Simulation summary

C₁₃H₁₁CdCl₂NO₅ [P2₁] by r2SCAN+rVV10 -> calculated band gap of the nonpolar reference structure 3.56 eV
LaTiGe3 [P63/mmc] by r2SCAN meta-GGA -> vibrational free energy at 50 K 30 meV atom⁻¹, vibrational free energy at 100 K 27 meV atom⁻¹, vibrational free energy at 200 K 8 meV atom⁻¹, vibrational free energy at 298 K -22 meV atom⁻¹, vibrational free energy at 600 K -155 meV atom⁻¹, vibrational free energy at 1000 K -392 meV atom⁻¹
Bi₂MgSe₄ [R3̄m], conduction-band electrons by HSE06 + SOC -> thermoelectric power at 600 K and a carrier density of 1e+18 cm⁻³ -384 μV/K, thermoelectric power at 600 K and a carrier density of 1e+19 cm⁻³ -204 μV/K, thermoelectric power at 600 K and a carrier density of 1e+20 cm⁻³ -71 μV/K
CaIrO4 [P21] by r2SCAN meta-GGA -> average phonon frequency 358 cm-1, Debye temperature from the first moment of the phonon density of states 686 K, largest phonon band gap 107 cm-1, zero-point energy 66.5 meV atom⁻¹, constant-volume specific heat capacity at 298 K 0.386 kJ/(kg K)
Ni₂AuGe₄ [R3̄m] by r2SCAN meta-GGA -> ωp (E ∥ a) 6.4 eV, plasma energy along the c axis 4.1 eV
Ca2Al2O5 [Fmmm], electrons by HSE06 + SOC -> thermoelectric power at 900 K and a carrier density of 1e+18 cm⁻³ -539 μV/K, thermoelectric power at 900 K and a carrier density of 1e+19 cm⁻³ -343 μV/K, thermoelectric power at 900 K and a carrier density of 1e+20 cm⁻³ -160 μV/K
PrGaO3 [Pnma], at 600 K by r2SCAN meta-GGA -> 3rd-order/2nd-order force ratio in percent for thermal displacements with classical statistics 20, four-phonon share of heat-carrying phonon scattering in per cent 10, percentage contribution of tunneling to thermal conductivity 24
C₅H₉N₂O₈Tb [C222₁] by r2SCAN+rVV10 and r2SCAN -> position of the strongest Raman peak 142 cm-1, percentage of the total Raman spectral area in the strongest line 6, Raman scattering efficiency of the most intense mode 37 ×10⁻⁹ per cm per sr, sum of the scattering efficiencies of all Raman lines 600 ×10⁻⁹ per cm per sr, average electronic permittivity εel 2.48
InGeNbO₆ [P4₂nm] by r2SCAN meta-GGA -> vibrational free energy at 50 K 72 meV atom⁻¹, vibrational free energy at 100 K 71 meV atom⁻¹, vibrational free energy at 200 K 63 meV atom⁻¹, vibrational free energy at 298 K 49 meV atom⁻¹, vibrational free energy at 600 K -30 meV atom⁻¹, vibrational free energy at 1000 K -189 meV atom⁻¹
AsP5 [Cm] by r2SCAN+rVV10 and r2SCAN (remark: signs depend on the cell's orientation) -> piezoelectric coefficient e11 0.11 C/m2, piezoelectric coefficient e12 -0.09 C/m2, piezoelectric coefficient e13 0.01 C/m2, piezoelectric coefficient e15 -0.01 C/m2, piezoelectric coefficient e24 0.03 C/m2, piezoelectric coefficient e26 0.04 C/m2
Ca₂InSbO₆ [P2₁/c] by r2SCAN meta-GGA -> vibrational free energy at 50 K 63 meV atom⁻¹, vibrational free energy at 100 K 61 meV atom⁻¹, vibrational free energy at 200 K 52 meV atom⁻¹, vibrational free energy at 298 K 36 meV atom⁻¹, vibrational free energy at 600 K -53 meV atom⁻¹, vibrational free energy at 1000 K -225 meV atom⁻¹
MnGe₂Te₄ [R3̄m], at 300 K by r2SCAN+rVV10 -> median vg (heat carriers, highest-κ direction) 1.2 km/s, median relaxation time τ of the heat carriers in the direction of maximum thermal conductivity 13 ps
CuAu-ordered Ga₀.₅Al₀.₅N, at 600 K by r2SCAN meta-GGA -> κL along a 63 W/m-K, κph ∥ b 63 W/m-K, c-axis lattice thermal conductivity 45 W/m-K
kotoite (Mg₃(BO₃)₂), holes by HSE06 + SOC -> thermoelectric power at 900 K and a carrier density of 1e+18 cm⁻³ 878 μV/K, thermoelectric power at 900 K and a carrier density of 1e+19 cm⁻³ 680 μV/K, thermoelectric power at 900 K and a carrier density of 1e+20 cm⁻³ 481 μV/K, thermoelectric power at 900 K and a carrier density of 1e+21 cm⁻³ 284 μV/K
rocksalt ErSb by r2SCAN + SOC (remark: The undoped crystal's own electrons and holes change the coefficient by 10 μV/K or more up to 10²¹ per cm³ at 300 K, up to 10²¹ at 600 K and up to 10²¹ at 900 K, and the second set's often at heavier doping and lower temperature too. Those values, of which some even have their sign reversed, hang on the overlap, and on giving electrons and holes the same relaxation time. r2SCAN can close a real gap. In the DFT code and without spin-orbit coupling, HSE06 gives these bands no gap) -> thermopower of the undoped material at 300 K assuming DOS-proportional scattering -4 μV/K, thermopower of the undoped material at 600 K assuming DOS-proportional scattering -6 μV/K, thermopower of the undoped material at 900 K assuming DOS-proportional scattering -8 μV/K
Bi5CuS8 [C2] by r2SCAN + SOC (remark: The undoped crystal's own electrons and holes change the coefficient by 10 μV/K or more up to 10²⁰ per cm³ at 300 K, up to 10²⁰ at 600 K and up to 10²¹ at 900 K, and the second set's often at heavier doping and lower temperature too. Those values, of which some even have their sign reversed, hang on the overlap, and on giving electrons and holes the same relaxation time. r2SCAN can close a real gap. HSE06 gives these bands a gap of 0.32 eV) -> thermopower S (undoped, T = 300 K) -23 μV/K, thermopower S (undoped, T = 600 K) -21 μV/K, thermopower S (undoped, T = 900 K) -23 μV/K
BaSrBiSbO₆ [R3] by r2SCAN meta-GGA (remark: signs depend on the cell's orientation) -> nonlinear optical coefficient d33 2.11 pm/V, nonlinear optical coefficient d31 1.67 pm/V, nonlinear optical coefficient d22 1.14 pm/V, nonlinear optical coefficient d11 0.25 pm/V
La₃CuGeSe₇ [P6₃], at 600 K by r2SCAN+rVV10 -> ω at 50% κph accumulation (100 nm grains) 35 cm-1, ω at 90% κph accumulation (100 nm grains) 85 cm-1
ZnMnIn₂O₆ [R3] by r2SCAN+U (remark: without LO-TO splitting) -> highest-frequency Γ mode without LO–TO splitting 634 cm-1
YScW2N6 [C2/c] by r2SCAN meta-GGA -> maximum phonon frequency 1058 cm-1, frequency of the highest longitudinal optical (LO) mode at the Γ point 1054 cm-1, average phonon frequency 400 cm-1, Debye temperature from the first moment of the phonon density of states 767 K, largest phonon band gap 155 cm-1, zero-point energy 74.3 meV atom⁻¹
Sr₂AlTaO₆ [P4/mmm] by r2SCAN meta-GGA (remark: has imaginary modes; without LO-TO splitting) -> highest-frequency Γ mode without LO–TO splitting 783 cm-1
KMg(NH)(NH₂) [Pnma] by HSE06 hybrid DFT -> clamped-ion dielectric permittivity ε(∞) 2.76, RI 1.66, refractive index anisotropy (Δn) 0.037, electronic zero-frequency reflectivity R(0) 0.062, electronic dipole polarizability 7.44 Å³ per formula unit
LiH [Fm3̄m] by r2SCAN meta-GGA -> average on-site harmonic force constant for lithium 53 N/m, average on-site harmonic force constant for hydrogen 49 N/m
ZnCoP₂O₇ [P2₁/c], at 300 K by r2SCAN+U -> Λ_median of heat-carrying phonons 26 nm, median group velocity vg of the heat carriers 3.2 km/s, κ-weighted median phonon relaxation time 6.5 ps
Ag₆TaVSe₈ [P4̄m2] by r2SCAN+rVV10 and r2SCAN (remark: signs depend on the cell's orientation) -> piezoelectric coefficient e15 -0.08 C/m2, piezoelectric coefficient e31 -0.08 C/m2
Al₃BN₄ [Cm], Al 2p core-level photoemission, reference: aluminium, in space group 225 by r2SCAN meta-GGA -> binding energy EB (E_VBM = 0) 71.33 eV, binding energy shift ΔEB -1.37 eV, initial-state component of the XPS chemical shift -3.21 eV, final-state contribution to the core-level shift 1.84 eV
Rh₄AlSi₃ [R3] by r2SCAN meta-GGA -> ħω_max 50 meV
Zn₂Fe₃CrO₈ [R3̄m] by HSE06 hybrid DFT -> clamped-ion dielectric permittivity ε(∞) 4.65, RI 2.16, refractive index anisotropy (Δn) 0.013, electronic zero-frequency reflectivity R(0) 0.134, electronic dipole polarizability 19.5 Å³ per formula unit
Li₄RhH₄ [I4/m] by r2SCAN meta-GGA -> intrinsic resistivity at 300 K 16.0 μΩ-cm
GeAs₄Se₇ [P3̄m1] by HSE06 + SOC -> intrinsic σ/τ at 600 K 0.013 ×10¹⁸ per Ω m s, intrinsic σ/τ at 900 K 0.17 ×10¹⁸ per Ω m s
Ca3SiO [Pnma], at 600 K by r2SCAN meta-GGA -> lattice thermal conductivity κL 1.8 W/m-K, phonon thermal conductivity of the isotopically pure crystal 1.9 W/m-K, phonon thermal conductivity κph in grains of size 100 nm 1.8 W/m-K, thermal diffusivity of the lattice 0.95 mm²/s, volumetric heat capacity at constant volume 1.94 MJ/(m³ K), heat-capacity-weighted anharmonic linewidth (% of frequency) 5.9
Ruddlesden–Popper Sr₃Ti₂O₇ [I4/mmm], holes by HSE06 + SOC -> thermoelectric power at 900 K and a carrier density of 1e+18 cm⁻³ 846 μV/K, thermoelectric power at 900 K and a carrier density of 1e+19 cm⁻³ 648 μV/K, thermoelectric power at 900 K and a carrier density of 1e+20 cm⁻³ 451 μV/K, thermoelectric power at 900 K and a carrier density of 1e+21 cm⁻³ 262 μV/K